Simulation summary

Ge(100)-p(2×2) with tilted dimers and no adsorbates, reaction ZnEt* → Zn* + Et* (further dissociation; following ZnEt2 → ZnEt* + Et*; the grafted Zn is bonded to one Ge of the surface), 1.28 nm² cell by rev-vdW-DF2//r²SCAN+rVV10 (remark: not checked against measurements) => activation barrier 0.50 eV, reverse barrier 0.93 eV
ditungsten carbide (W2C) [P-31m], interstitial In atom (In_i) by PBEsol on r²SCAN geometries (remark: not checked against measurements) => solution energy (against bulk In) 7.71 eV
reaction Rh(EtCp)(chd)* → Rh(EtCp)* + chd* on Rh(211) precovered with 7.9 O per nm², 1.78 nm² cell, chd: 1,3-cyclohexadiene by optB88-vdW//rev-vdW-DF2 (remark: the same calculation in rev-vdW-DF2 missed its lab check on clean surfaces' barriers; the layer rearranges into a higher form than its reference, and a lower one may exist; an adsorbate's ring lies on the surface, and has nearly left its metal) => activation barrier from the adsorbed reactant 0.02 eV
gallium arsenide (GaAs), Se-H pair (Se_As–H_i), charge 0, atom: As with 4 Ga at 2.42 to 2.46 Å, 3.0 Å from the defect by PBEsol ΔSCF on r²SCAN geometries (remark: such values missed their lab check; one k-point can split like atoms by about 0.3 eV) => core-level As 3d binding-energy shift (relative to the perfect crystal) -0.13 eV